Compound & Symmetry & Functional & Largest atomic moment [μB] & Magnetisation [T] & Lead of parallel spins over the best other order [meV per magnetic atom] \\
\hline
CuRa2TeO6 & I4/mmm & r2SCANh & 0.73 & 0.00 & -24 \\